Calculated properties

compound, symmetry, system, method, result
BaNiO2, Cmcm, "(110) surface, NSP calculation", r²SCAN+U, E_surf 0.8 J m⁻²
Nb2CuZn3Ga2, Fmmm, (010) surface, r2SCAN meta-GGA, E_surf 1.9 J m⁻²
KZrBi, P4/nmm, -, r2SCAN meta-GGA, formation energy per atom -0.4 eV per atom
LaSbSiO6, P-6c2, -, "r²SCAN, at 300 K with vibrations", equilibrium volume at room temperature (r2SCAN + phonons) 12.72 Å^3/atom
PbS3, P21/m, -, "AMSET (r²SCAN's bands fitted to HSE06's, with spin-orbit coupling)", "AMSET-calculated hole mobility μh at room temperature 137 cm2/V·s; p-type PF_max (AMSET, 300 K) 8.5 μW/(cm K²); thermoelectric power from AMSET for 10¹⁹ holes/cm³ at room temperature 163 μV K⁻¹; ZT_max (p-type, T = 300 K, κph assumed) 0.21; μh (AMSET, 300 K, second-best axis) 127 cm2/V·s; polar optical phonon scattering rate of holes in the pure crystal at room temperature 53.6 per ps"
K3Bi2ScS6, P-3m1, -, HSE06 hybrid DFT, "highest Γ-point phonon frequency without LO–TO splitting (HSE06) 333 cm^-1; integrated molar absorption coefficient of the strongest IR line at the HSE06 level 2575 km/mol per formula unit; ΣI_IR/V (all modes, HSE06) 20.99 km/mol per Å³; strongest IR line intensity normalized to the sum of all IR intensities, calculated with HSE06 40 %; frequency ω of the mode with the highest IR intensity at the HSE06 level 132 cm^-1"
Sr2MgSbO6, Fm-3m, -, "r²SCAN, from the Fermi surface", average plasma frequency 1.94 eV
CaCuOI2, C2/m, no spin, r²SCAN+rVV10, D_calc 4.90 g/cm³; atomization energy per atom 3.65 eV per atom
NbNi2Zn, P63/mmc, -, r2SCAN meta-GGA, shear elastic modulus 65 GPa; E-modulus 176 GPa
Si2As2Te5, P-3m1, -, r²SCAN+D4, mean imaginary relative permittivity ε″ due to interband transitions in the 800–2500 nm range 93.9
Sn3O4, P42/mbc, temperature: 300, r2SCAN meta-GGA, "highest principal lattice thermal conductivity (LTC) at room temperature from an r2SCAN phonon BTE calculation 10.67 W/mK; r2SCAN-BTE orientationally averaged lattice thermal conductivity at room temperature in the isotopically pure limit 7.23 W/mK; 4-phonon to total scattering rate ratio for heat-carrying modes (phonon BTE, r2SCAN, 300 K) 7.3 %; Λ at κ_cum/κL = 0.5 (r2SCAN phonon BTE, 300 K) 89.7 nm; aa component of the lattice thermal conductivity tensor at room temperature (BTE with r2SCAN force constants) 5.33 W/mK; r2SCAN lattice thermal conductivity κL in the b direction at room temperature from the phonon Boltzmann equation 5.33 W/mK"
Ra6Pt2TlBi, Amm2, -, r²SCAN+rVV10, B0 24 GPa